Task: estimate the PET-OMat-S (machine-learned potential) result for LiCrBr4 (I-4).
Answer: highest Gamma-point phonon wavenumber of the calculated cell 327.3 1/cm

Task: estimate the rVV10 result for monoclinic Bi₂Sb₂S₂TeSe₃ (Cm, monoclinic).
Answer: bulk modulus K 34 GPa

Task: estimate the PBEsol result for monoclinic Sc₂SnSiO₇ (Cm, monoclinic) (remark: without LO-TO splitting).
Answer: ω_max(Γ) 1048 1/cm

Task: estimate the r2SCAN+SOC result for orthorhombic Cs₃Au₂I (Immm, orthorhombic).
Answer: average volume per atom 51.9 Å³/atom

Q: What does r2SCAN+D3(BJ)+SOC give for rhombohedral InScAl₃N₅ (R3m, rhombohedral) (+1.2% uniaxial strain along [0001])?
A: The average volume per atom is 12.2 Å³/atom.

Q: What does HSE06 give for monoclinic Rb₂Na₂ThO₄ (C2/m, monoclinic)?
A: The calculated E_gap is 3.34 eV.

Task: estimate the PBEsol result for tetragonal ScAlSi (I4/mmm, tetragonal).
Answer: bulk modulus K 102 GPa

Task: estimate the PET-OMAD-S (machine-learned potential) result for BaAg2SnS2Se2 (C2) (remark: without LO-TO splitting).
Answer: ω_max(Γ) 325 1/cm